First-principles data

BaCa2OsO6(O2) (P-1) was studied in r2SCAN, where its heat of formation equals -2.09 eV per atom.